Computed values

## Cu [No. 225], Ta-S pair (Ta on Cu's site and S on Cu's site), 108 sites, pair separation 3.94 Å, site-to-site distance 3.57 Å, zero shared host neighbours
RPBE on rescaled r²SCAN geometries results
remark: the same calculation in r2SCAN missed its lab check on indium's pairs in Cu and Ag; the interaction reaches far, so further shells and periodic images may matter
E_b (positive if bound): -0.102 eV

## diamond cubic Si [No. 227], Be at an interstitial site, charge +1, spin 1/2, about D3d symmetry, nucleus: Si with 4 Si at 2.35 to 2.36 Å, 5.24 Å from the atom with the most spin, mean of 12 alike
HSE results
Voronoi spin population of the atom: 0.008 electrons
integrated p spin density inside the atomic PAW sphere: 0.002 electrons

## AlClI₂ on Al-terminated D0₂₃-ZrAl₃(110)
RPBE//rev-vdW-DF2 results
remark: the same calculation in rev-vdW-DF2 missed its lab check; some starts fell apart, so it may be short-lived
binding energy to the surface (negative if bound): -1.53 eV
formation energy ΔE_f with respect to solid aluminum and gaseous HCl, HI and H₂: -4.27 eV

## the aqueous cleavage of the Si-Si bond of SiH2(SiH3)-SiH3 (a cluster model of silicon) by water, 2 further explicit waters, in pure water, direct path with no adduct
PBE0-D3(BJ)/SMD//B3LYP-D4 results
remark: this method missed its lab check; the change with temperature is unreliable
decadic logarithm of the Eyring–Polanyi rate per bond in s⁻¹ at 80 °C in neat water: -10.1
decadic logarithm of the Eyring–Polanyi rate per bond in s⁻¹ at 160 °C in neat water: -7.3

## second intermediate in the aqueous cleavage of the Si-O bond of Si-OH at a bridgehead of the cage Si(OSiH2O)3SiH (a cluster model of SiO2) by H3PO4, 3 further explicit waters, etchant at 1 mol/L, associative path; at this point: adduct
B3LYP-D4/C-PCM results
distance between the central Si and the leaving O: 1.969 Å

## amorphous phase of In-Ga-Zn-O with 2:1:3 cation stoichiometry, Zn atom (bonded to 5 O at 2.00 to 2.14 Å), pristine, quenched model 7
HSE06 on r²SCAN geometries results
remark: such values missed their lab check; a learned potential made the glass
⁶⁷Zn quadrupolar coupling constant C_Q: 7.8 MHz

## Ni₂Si [No. 62], randomly placed Ni atoms on Si sites, 19% Si-site defects, equivalent to 6.2 in every 100 lattice sites, spins initialized ferromagnetically, lattice vibrations neglected, direction-averaged
r²SCAN + Kubo-Greenwood on PBEsol geometries results
remark: this functional tends to overestimate metals' moments
residual electrical resistivity of the up-spin subband alone (initial moments taken as spin up): 130 uOhm cm
spin-down residual resistivity (spin antiparallel to the initial moments): 210 uOhm cm

## wurtzite BeO [No. 186], Re at the Be position
G0W0 from r²SCAN + r²SCAN relaxation energies results
remark: spin-orbit coupling matters here, and is left out; less sure for a partly filled d or f shell; an unsure finite-size correction; the host's gap may be too narrow; not converged with the cell's size; not checked against measurements
double donor level (+/2+) above E_v: 4.27 eV